Computed values

r²SCAN+rVV10 gives the reaction GeH4(g) → GeH3* + H* (dissociative adsorption) at neighbouring atoms of two dimers in one row (bare Si and bare Si) on 2×1 reconstruction of the clean Si(001) surface (in-plane supercell area 2.36 nm²) (remark: this method missed its lab check on barriers) an energy barrier measured from the adsorbed state of 0.33 eV and an ETS relative to separated reactants of -0.12 eV.

HSE06 (relaxed in HSE06) gives one added water molecule (whole or as two hydroxyls) in amorphous In-Ga-Zn oxide (In:Ga:Zn = 2:3:1) (mean over sites beside voids, Fermi level at the conduction band minimum, against water vapour) (remark: a learned potential made the glass; not checked against measurements, and a related check on crystals missed; without dispersion) a formation energy (charge 0, as two hydroxyls) of -0.79 eV.

r²SCAN predicts that an O atom (bonded to 3 Ga; 3.26 Å from the defect) at interstitial H (charge -1; as H on metal; nearest metals Zn at 1.6 Å, In at 2.2 Å, Ga at 2.2 Å, Ga at 3.3 Å and Zn at 3.6 Å) in amorphous indium gallium zinc oxide with an atomic ratio of In:Ga:Zn = 1:2:1 (remark: such values missed their lab check; a learned potential made the glass; usually not the lowest form at this charge; includes a lasting rearrangement of the glass) has a ¹⁷O quadrupole coupling constant (C_Q) of 4.31 MHz and an EFG asymmetry parameter η of 0.60.

LAK on r²SCAN geometries predicts that an In atom (bonded to 4 O and 1 H; to 5 O without the defect; 1.94 Å from the defect) at an O vacancy holding one H (charge +1; as H on metal; the missing O was bonded to 2 In and 2 Zn; nearest metals Zn at 2.0 Å, In at 2.1 Å, In at 2.4 Å, Zn at 2.6 Å and Zn at 3.1 Å) in amorphous In-Ga-Zn oxide (In:Ga:Zn = 3:1:1) (remark: such values missed their lab check, which had only other elements; a learned potential made the glass) has a quadrupole coupling constant C_Q of ¹¹⁵In of -275 MHz.

PBE0-D3(BJ)//ωB97X-D3(BJ) gives the gas-phase protolysis Ir(acac)(CO)2 + CH3OH → Ir(CH3O)(CO)2 + Hacac (Hacac: acetylacetone (enol), acac: acetylacetonate) (remark: the same calculation in ωB97M-V missed its lab check on activation energies; the saddle lies below the separated products) a singlet TS enthalpy relative to isolated reactants (T = 298 K) of 64.7 kJ/mol.

ωB97M-V/SMD//B3LYP-D4 with 12 explicit outer waters gives the formation of [In(C2O4)(H2O)4]⁺ from [In(H2O)6]³⁺ and C2O4²⁻ in aqueous solution with release of 2 H2O (ligand, in any protonation state: oxalate) (remark: this method missed its lab check; the method's mean absolute error on like measurements is 1.8 log units) a log K for binding at 25 °C of 10.5 and a standard molar Gibbs energy of reaction at 25 °C of -59.8 kJ/mol.

ωB97X-D3(BJ) predicts that the transition state of the gas-phase ligand exchange Ni(CH2CHCH2)Cp + AlH3 → NiHCp + AlH2(CH2CHCH2) (triplet PES, step 1/2) has a r(Ni–C) of the scissile bond of 2.36 angstrom, a MBO of the Ni–C bond that breaks in the reaction of 0.67, a r(Al–H) of the scissile bond of 1.75 angstrom, a MBO of the Al–H bond that breaks in the reaction of 0.45, a d(Ni–H) for the bond formed by the reaction of 1.64 angstrom and a Mayer bond order for the nickel–hydrogen bond established in the course of the reaction of 0.54.

rev-vdW-DF2 predicts that solid Zr(C5Me5)(BH4)3 (crystalline molecular solid, P-1 symmetry, primitive-cell Z = 2) has a mean Zr-C bond length of 2.514 angstrom, a mean Zr-B bond length of 2.365 angstrom, a nearest B–H distance between neighboring molecules of 2.88 angstrom, a nearest H–H distance between neighbouring molecules of 2.18 angstrom and a nearest C–H distance between neighboring molecules of 2.90 angstrom.

ωB97X-D3(BJ) gives the gas-phase ligand-exchange reaction ZrF4 + AlI3 → ZrF3I + AlFI2 a length of the reacting Zr–F bond in the first reactant of 1.90 angstrom, a Mayer bond order of the reacting Zr-F bond in the first reactant of 0.92, an atomic charge of Zr in the first reactant from Hirshfeld population analysis of 1.06 e, an Al–I interatomic distance for the bond undergoing reaction in the second reactant of 2.43 angstrom, a second-reactant Mayer bond order for the Al–I bond that undergoes reaction of 1.29 and a Hirshfeld charge on Al in the second reactant of 0.35 e.

rev-vdW-DF2//r²SCAN+rVV10 gives bis(ethylcyclopentadienyl)ruthenium adsorbed on a full inhibitor layer of butylphosphonic acid (bound by BuPO3H2 → PC4H10O3* + ½ H2; 5.7 per nm²), less one molecule per cell, on bare Ru(0001) (1.57 nm² cell) (remark: not checked against measurements; the reference layer relaxed to a lower form) an adsorption energy of the intact molecule, negative when bound of -0.67 eV.

HSE06 ΔSCF on r²SCAN geometries predicts that a vacancy of Hf in HfSiO4 [I41/amd] (charge -4, atom: Si with 4 O at 1.58 to 1.66 Å, 3.0 Å from the defect) (remark: such values missed their lab check; the frozen core may make Si's shifts 10 to 20% too large) has a Si 2p binding energy shift with respect to the pristine bulk of -1.70 eV.

r²SCAN gives an O atom (bonded to 4 In; 3.01 Å from the defect) at interstitial H (charge -1; as H on metal; nearest metals In at 1.9 Å, In at 2.2 Å, In at 2.6 Å, In at 3.2 Å and In at 3.3 Å) in amorphous indium gallium zinc oxide with an atomic ratio of In:Ga:Zn = 10:1:1 (remark: not checked against measurements; a learned potential made the glass; usually not the lowest form at this charge; without the cell's charged background, about 0.2 eV higher per unit of positive charge; with the core hole its sign may differ) an initial-state O 1s binding energy relative to the average for oxygen in the defect-free film of 0.23 eV and an initial-state ΔBE(O 1s) vs. the same atom without the defect of -0.06 eV.

r²SCAN+rVV10 gives the reaction Si-N + H2 → Si-H + H-N of one molecule with one Si-N bond in silicon-rich amorphous SiN:H containing 13 at.% hydrogen (modeled as Si52N56H16) (single representative site, initially r(Si–N) = 1.75 Å, 4 N on the attacked Si, 3 Si on the leaving N, angles to the bond 125°/127°, final state (FS)) (remark: the glass is a bond-switching model) a Si(attacked)–N(leaving) distance of 2.93 angstrom, an interatomic distance from the attacked Si center to the attacking H of the reacting molecule of 1.47 angstrom, an interatomic distance between the reacting molecule's attacking H and the migrating H of 3.17 angstrom and a distance of the transferred hydrogen atom from the leaving nitrogen atom of 1.02 angstrom.

HSE gives wurtzite Al0.75Sc0.25N with Zn on 4.17% of the cation sites and Hf on 4.17% of the cation sites (stress-free, one quasi-random Al32Sc12Hf2Zn2N48 cell) a κ⊥ (static, perpendicular to c, fixed strain) of 9.25 and a static k value along c at fixed strain of 12.58.

rev-vdW-DF2 gives an adatom of B on free-standing monolayer 2H-WS2 (remark: the same atoms are lower as another defect; not checked against measurements) a formation energy of the neutral defect relative to α-B of 4.11 eV.

HSE06 (relaxed in HSE06) gives interstitial hydrogen in amorphous indium zinc oxide (In:Zn = 1:5) (150-atom supercell, sample 5, EF at the CBM, referenced to ½H2) (remark: a learned potential made the glass; not checked against measurements) a defect formation energy at the lowest-energy site, q = +1 of -0.98 eV and a lowest formation energy over sites at charge -1, considering only hydride configurations at -1 of 0.76 eV.